Computed values

RbCu2I3 (space group Pnma, no. 62) by r²SCAN + spin-orbit coupling -> valence-band spin splitting Δv 0.00 meV, spin-splitting coefficient αVB 0.00 eV Å, CB spin splitting 0.00 meV, k-linear conduction-band spin-splitting coefficient 0.00 eV Å